When a parallel bilayer of GaSe midway between AbbA BccB and AbbA CaaC stacking (at -4% biaxial strain, sites lettered from the bottom, anions in capitals) is calculated with HSE06-D3(BJ) on r²SCAN+rVV10 geometries (remark: not checked against measurements; sensitive to the layer spacing, which this method didn't relax), the energy difference ΔE from the AbbA BccB stacking order is 17.46 meV per unit cell.

We ran rev-vdW-DF2 on a bilayer of GaSe-type Ga2SSe (S-Ga-Ga-Se from the bottom) on GaSe-type Ga2SSe (Se-Ga-Ga-S from the bottom) midway between AbbA BccB and AbbA CaaC stacking (stacking notation starts at the bottom, capitals mark anions) (remark: not checked against measurements; sensitive to the choice of valence shells) and found that its energy difference ΔE from the AbbA BccB stacking order is 15.42 meV per unit cell and its interlayer distance between facing atomic planes is 3.215 Å.